Computed values

Ge$_5$Se$_6$ (C2/m) | r²SCAN | average distance between Ge and its 6 nearest neighbours 2.753 Å